α-cristobalite SiO2(101) with 4.9 Q³ silanols/nm², N atom (in C10H29N4Ta; bonded to H, 2 C and Ta; donating an H bond to O; one of 2 alike) of reacted Ta(NtBu)(NMe2)3 (turned into C10H29N4Ta (with H2 from the slab, on O)), coverage = 0.61/nm2; PBEsol ΔSCF on r2SCAN+rVV10 geometries (remark: not checked against measurements; other products may be lower); core-level N 1s binding-energy shift (relative to N bonded to 2 C and Ta in gaseous Ta(NtBu)(NMe2)3) 2.19 eV
beta-Si3N4 (P63/m), Si on N's site next to a vacancy of N, charge +2, on the N site with 3 Si at 1.73 to 1.74 Å and the N site with 3 Si at 1.73 Å, atom: N with 4 Si at 1.86 to 1.92 Å, 1.9 Å from the defect; HSE06 ΔSCF on r2SCAN geometries (remark: such values missed their lab check); ΔEB(N 1s) relative to the same site in the perfect lattice 2.39 eV; ΔEB(N 1s) relative to the perfect-crystal N site average 2.09 eV